A (10-10)-oriented surface of MgZrSb₂ in P-3m1, No. 164 (7.1 Å thick layer) was studied in r²SCAN+SOC, where its electron affinity χ equals 4.68 eV.
Within DFT (PBEsol), the (100) surface of RuSeTe in P21/c (12.3 Å film) (remark: doubtful: this method may have relaxed the cell to another structure than the given one) is found to have an electron affinity χ of 4.57 eV.
A (1 0 0)-oriented surface of MgAg₂GeS₄ in I-4, No. 82 (8.5 Å thick layer) was studied in HSE06 hybrid DFT, where its electron affinity χ equals 4.29 eV.
A thin (11-20)-oriented layer of MgCN₂ (thickness ≈ 8 Å) was studied in HISS+SOC, where its electron affinity χ equals 1.40 eV.
Within N12, a sheet of PbSnSe2 in R3m (1 layer) (remark: doubtful) is found to have an electron affinity χ of 4.69 eV.
A (0 1 0)-oriented surface of TiSi₂C₃ in Imm2, No. 44 (9.6 Å thick layer) was studied in r2SCAN meta-GGA, where its electron affinity χ equals 5.28 eV.
A (1 0 0)-oriented surface of BaAgBi in P4/nmm, No. 129 (12.4 Å thick layer) was studied in HISS+SOC, where its electron affinity χ equals 2.93 eV.
Within HISS, a thin (100)-oriented layer of SrO₂ (thickness ≈ 10 Å) is found to have an electron affinity χ of 1.01 eV.
Within r2SCAN meta-GGA, a neutral C-on-N antisite in a sheet of NiCuC4N4 (20-atom cell) is found to have an electron affinity χ of 5.97 eV.
Within r2SCAN meta-GGA, a (1 1 0)-oriented surface of Fr₅Br₂I₃ in C2/m, No. 12 (15.2 Å thick layer) is found to have an electron affinity χ of 1.46 eV.
Within r2SCAN meta-GGA, a (1 0 0)-oriented surface of HfSbTe in Immm, No. 71 (3.8 Å thick layer) is found to have an electron affinity χ of 4.01 eV.
An isolated sheet of LiCN₄H₂O in P-1, No. 2 (1-layer) was studied in r²SCAN+D4, where its electron affinity χ equals 1.35 eV.
Within HSE12s, the (100) surface of Ti2VO6 in Pnnm (7.0 Å film) (remark: doubtful: this k-mesh is coarse for a metal) is found to have an electron affinity χ of 4.77 eV.
Within DFT-LDA, the (001) surface of RbAgS3 in C2/c (3.5 Å film) is found to have an electron affinity χ of 2.42 eV.
Within DFT (PBEsol), an isolated sheet of Pt₂PdSe₆ in P-31m, No. 162 (1-layer) is found to have an electron affinity χ of 4.56 eV.
Within DFT (PBEsol), a (0 0 1)-oriented surface of ScSeS in C2/m, No. 12 (10.1 Å thick layer) is found to have an electron affinity χ of 4.20 eV.